Computed values

compound	symmetry	system	functional	result
trigonal BeGaNS	P3m1	-	r2SCAN	modulus of rigidity 89 GPa; tensile modulus 221 GPa
K2BaMo2O8	R-3m	(01-15) surface	r2SCAN+rVV10	surface energy 0.46 J m⁻²